manganese disilicide (space group Fm3̄m, #225)
functional: GGA-PBEsol
net magnetic moment μ: 0.48 μB/atom

HfZn₂O₄ (space group Imma, #74)
functional: TASK
directionally averaged hole effective mass (harmonic mean): 1.456 mₑ